Calculated properties

Calculations on 8H-silicon carbide (+1% biaxial strain in the (0001) plane) with DFT (PBEsol) yield an energy relative to the unstrained cell of 3.711 meV/atom and a mean in-plane stress, positive in tension of 5.709 GPa.
Calculations on monoclinic InO₇ScSi₂ (C2, no. 5) (+1% biaxial strain in the (001) plane) with SevenNet-l3i5 (machine-learned potential) yield an energy relative to the unstrained cell of 1.536 meV/atom and a mean in-plane stress, positive in tension of 2.011 GPa.
Calculations on tetragonal Nb₅Si₆Ta₅ (I4̄, no. 82) (+2.4% biaxial strain in the (001) plane, other dimensions held) with MACE-MPA-0 (machine-learned potential) yield an energy relative to the unstrained cell of 31.13 meV/atom and a mean in-plane stress, positive in tension of 11.94 GPa.
Calculations on SnSi11 (P-4m2) (+3% biaxial strain in the (001) plane) with GFN1-xTB (tight binding) yield an energy relative to the unstrained cell of 14.49 meV/atom and a mean in-plane stress, positive in tension of 3.277 GPa.